DFT results

LaFeGe (#109) | r2SCAN+rVV10 (remark: not the ground state) | DOS near E_F (about ±0.2 eV): 0.622 states/eV per atom | spin polarization ratio near the Fermi energy: -37.42 % | highest spin moment of any atom: 2.897 Bohr magnetons
WAlB4 (#191) | MACE-MPA-0 (machine-learned potential) | min. optical phonon freq. at Γ (imag. as negative): 108.6 cm^-1
Nb3VSi2C2 (P3m1), on the lattice of Nb3VGa2C2 | WC | DOS near E_F (about ±0.2 eV): 0.584 states/eV per atom
In3PBi2 (#156) | PBEsol | K_0: 41 GPa
Hf2SiGeO8 (#21) | PBEsol | ε_s: 14.0
Al3Ga2P3Se3 (#25) | LDA (remark: doubtful) | conduction-band effective mass: 0.39 m0
Ba4PCl5 (#71) | HSE06 (remark: doubtful: it includes the strain energy of another functional's geometry) | E_form: -2.39 eV/atom
YAu5 (#191) | HSE06 | DOS near E_F (about ±0.2 eV): 0.368 states/eV per atom | G_VRH: 27.77 GPa | E_VRH: 77.50 GPa | elastic stiffness constant C11: 174.1 GPa | elastic stiffness constant C12: 102.7 GPa | elastic stiffness constant C13: 92.44 GPa